Simulation summary

Compound & System & Theory & Remark & Vertical level above valence band of 4H-SiC (charge 0 to -1) [eV] & Relaxation energy after the vertical transition (charge 0 to -1) [eV] & Vertical level above valence band of 4H-SiC (charge -1 to 0) [eV] & Relaxation energy after the vertical transition (charge -1 to 0) [eV] & Mass-weighted displacement ΔQ between the charge states (0/-1) [amu^½ Å] \\
\hline
a Si vacancy near the interface of SiO2 on 4H-SiC(1-100) & 5.5 Å into the 4H-SiC from interface 1, at a site bonded to 4 C & HSE06 hybrid DFT & one site in one model; the defect moves or rebonds away from this site; this method missed its lab check; includes rebonding & 3.13 & 0.86 & 1.08 & 1.19 & 9.6 \\